Computed values

## clean α-Al2O3(0001), Si atom (bonded to 2 H and 2 N, and to O of the surface) of intact adsorbed SiH2(NEt2)2, at a coverage of 0.73/nm²
r²SCAN ΔSCF on r²SCAN+rVV10 geometries results
remark: its lab check passed, but had no case like this; partly dissociated, with a bond stretched by over 18%
binding energy Eb of the silicon 2p3/2 level with respect to the vacuum level of the surface without adsorbates (calibrated to one measured line): 106.48 eV

## pair of neutral Xe and Lu atoms in vacuum, lowest electronic state found, positive when Lu carries the partial positive charge
scalar-relativistic r²SCAN results
dipole moment with the atoms 0.9 Å apart: -1.91 D
dipole moment with the atoms 1 Å apart: -1.73 D
dipole moment with the atoms 1.1 Å apart: -2.26 D
dipole moment with the atoms 1.2 Å apart: -1.45 D
dipole moment with the atoms 1.3 Å apart: -0.78 D
dipole moment with the atoms 1.4 Å apart: 0.15 D

## O vacancy in amorphous In–Ga–Zn–O with a cation ratio In:Ga:Zn of 3:1:1, averaged over the O sites of 1 In + 2 Ga type
DFT (r2SCAN) results
remark: a learned potential made the glass; not checked against measurements
energy relative to the mean O site, charge state +2: -0.15 eV

## trimethyl(pyrrolidino)silane adsorbed on bare TiN(100), non-dissociative adsorption, θ = 0.86 nm⁻²
r²SCAN+rVV10 results
remark: this method missed its lab check
Ead (negative values indicate attraction to the surface): -1.21 eV